{"compound": "one additional Cl atom incorporated in an amorphous Mo2C matrix", "system": "averaged over structural models", "method": "r2SCAN", "remark": "not checked against measurements; an unconverged hop may be higher; a learned potential made the glass", "zero-point correction to the activation energy of permeation (from Cl2 gas) [eV]": 0.03}
{"compound": "one additional Br atom incorporated in an amorphous Ta36Si14N50 matrix", "system": "averaged over structural models", "method": "r2SCAN", "remark": "not checked against measurements; one hop may have a higher saddle; an unconverged hop may be higher; leaves out a cell with no converged saddle; a learned potential made the glass", "zero-point correction to the activation energy of permeation (from Br2 gas) [eV]": 0.02}
{"compound": "one additional S atom incorporated in an amorphous Ti35Al15N50 matrix", "system": "averaged over structural models", "method": "r2SCAN", "remark": "not checked against measurements; the glass itself settled at a saddle, which makes this unsure; an unconverged hop may be higher; one hop may have a higher saddle; a learned potential made the glass", "zero-point correction to the activation energy of permeation (from triplet S2 gas) [eV]": 0.02}